First-principles data

When orthorhombic Cu₂GeTeSe₂ [No. 36] is calculated with HSE06+D3 (remark: with a line 80% as strong at 267 cm⁻¹), the HSE06 frequency of the most intense IR mode is 304 cm⁻¹. When monoclinic AlCd₂AgS₄ [No. 8] is calculated with HSE (remark: with a line 97% as strong at 461 cm⁻¹), the HSE06 frequency of the most intense IR mode is 404 cm⁻¹. When orthorhombic Zr₂HfN₄ [No. 62] is calculated with HSE, the HSE06 frequency of the most intense IR mode is 352 cm⁻¹, the integrated molar absorption coefficient of the strongest IR line at the HSE06 level is 3555 km/mol per formula unit, the volume-normalized sum of all IR mode intensities calculated with HSE06 is 186.60 km/mol per Å³, the HSE06-calculated ratio of the strongest infrared line's strength to the summed strength of all lines is 24 % and the highest zone-centre vibrational wavenumber from HSE06, excluding the LO shift is 782 cm⁻¹. When Ca3PbTi4O12 [Pm] is calculated with HSE (remark: with a line 91% as strong at 194 cm⁻¹), the HSE06 frequency of the most intense IR mode is 94 cm⁻¹. We ran HSE on tetragonal Al₄GaCuSe₈ [No. 111] (remark: with a line 84% as strong at 276 cm⁻¹) and found that its HSE06 frequency of the most intense IR mode is 363 cm⁻¹. We ran HSE06+D3 on triclinic copper(II) trifluoromethanesulfonate [No. 2] (remark: with a line 89% as strong at 1301 cm⁻¹) and found that its HSE06 frequency of the most intense IR mode is 1227 cm⁻¹. We ran HSE on Sr2CuF6 [Cmce] (remark: with a line 87% as strong at 212 cm⁻¹) and found that its HSE06 frequency of the most intense IR mode is 304 cm⁻¹. We ran HSE on tetragonal ZnCuAgGeTe₄ [No. 82] (remark: with a line 89% as strong at 148 cm⁻¹) and found that its HSE06 frequency of the most intense IR mode is 212 cm⁻¹.